DFT results

SnTi2Ca2SiO10 [C2, no. 5] by DSH => computed band gap 5.80 eV